Computed values

Al7InAs7Sb (Cm), neutral aluminum-on-arsenic antisite (AlAs) (site 1 of 7), 48 atoms per supercell | r²SCAN | avg. 1NN radial relaxation around the defect (+ outward, − inward): 0.101 angstrom | largest displacement of a host atom: 0.130 angstrom